compound  symmetry  system  theory  result
Co$_{2}$GeSi  P4/mmm  at 8 GPa  LDA (VWN)  magnetic moment 0.1 μB/atom
ReTaS$_{2}$Te$_{2}$  P3m1  ε$_{biax}$ = +1.5% in the (0001) plane  LDA  calculated band gap 0.0 eV